DFT results

Crystal; Symmetry; Functional; Result
hexagonal SrIrAs; P6_3/mmc; DFT-LDA; average DOS within approximately ±0.2 eV of the Fermi level 0.769 states/eV per atom
orthorhombic MgZr3Pt2CuAl2; Amm2; DFT (PBEsol); "average DOS within approximately ±0.2 eV of the Fermi level 0.409 states/eV per atom; GH 64.35 GPa; E_Hill 167.7 GPa; Poisson's ratio νH in the Hill approximation 0.303; longitudinal wave speed cL in a polycrystal 5.167 km s⁻¹; polycrystalline shear wave velocity 2.747 km s⁻¹"
trigonal Ca2CoO3; P-3m1; DFT-LDA; "average DOS within approximately ±0.2 eV of the Fermi level 0.797 states/eV per atom; spin polarization around the Fermi energy -100 %; largest single-site spin moment (m_max) 2.495 μ_B"
hexagonal Hf2OS; P6_3/mmc; HISS; average DOS within approximately ±0.2 eV of the Fermi level 0.246 states/eV per atom
Ag3Te2; P-3m1; r2SCAN+D4; average DOS within approximately ±0.2 eV of the Fermi level 0.399 states/eV per atom
tetragonal WGeSi; I4mm; HSE06 hybrid DFT; "average DOS within approximately ±0.2 eV of the Fermi level 0.060 states/eV per atom; GH 192.2 GPa; E_Hill 446.2 GPa; Poisson's ratio νH in the Hill approximation 0.161; longitudinal wave speed cL in a polycrystal 6.534 km s⁻¹; polycrystalline shear wave velocity 4.154 km s⁻¹"
VPtS3Te; P3m1; SCAN; "average DOS within approximately ±0.2 eV of the Fermi level 0.267 states/eV per atom; spin polarization around the Fermi energy 72.25 %; largest single-site spin moment (m_max) 1.553 μ_B"
rhombohedral Nb4C3; R3m; BEEF-vdW; average DOS within approximately ±0.2 eV of the Fermi level 0.446 states/eV per atom